Computed values

crystal	space group	functional	remark	transverse acoustic velocity vT in polycrystalline form [km/s]	Debye characteristic temperature from elastic data [K]
Hg₄ZnMgSe₄Te₂	Cm	GGA-PBEsol	-	1.463	159.5
Ca₆Se₃TeS₂	C2/m	GGA-PBEsol	-	3.067	344.6
Hg₄STeSe₂	Cm	GGA-PBEsol	-	1.295	141.1
Ti₂IrRh₃Sn₂ intermetallic	C222	PET-MAD-S 1.6 (machine-learned potential)	-	2.579	343.9
Cd₂YPO₆	R3̄	HISS	-	3.756	562.1
Fe₄Pt₄AlGa intermetallic	P2/m	MACE-MPA-0 (machine-learned potential)	-	2.114	293.5
ZnK₂MgH₂F₄	I4/mmm	GGA-PBEsol	-	3.001	419.8
GaInSTe	Pm	GGA-PBEsol	-	1.761	196.7
Ga6N2P2BiSb	P1	PET-OMat-S (machine-learned potential)	-	2.639	321.9
Ga₂B₂N₂SbAs	Cm	PET-OMat-S (machine-learned potential)	-	3.596	488.3
Sr4Po3S	Pm-3m	GGA-PBEsol	-	1.913	191.6
manganese tungsten silicide MnW₅Si₂	P4̄m2	MACE-MPA-0 (machine-learned potential)	-	2.862	390.3
Mn₂Fe₂InGa₃ intermetallic	Fmmm	r²SCAN	not the ground state; doubtful	2.712	367.7
indium gallium aluminum phosphide InGa₂Al₃P₆	P4̄m2	GGA-PBEsol	-	3.621	434.2
GaLuB₂O₆	R3̄	PET-OMAD-S (machine-learned potential)	-	3.381	521.5
indium aluminum antimonide InAl₄Sb₅	I4̄	r²SCAN	-	2.586	273.8